Task: estimate the r2SCAN+U result for rhombohedral HgMoF6 (R-3, no. 148).
Answer: mass density 5.68 g/cm^3 and energy relative to competing phases 11 meV atom⁻¹

Task: estimate the PBE result for monoclinic NaBaBO3 (C2/m, no. 12).
Answer: mass density 4.35 g/cm^3 and energy of cohesion 5.61 eV/atom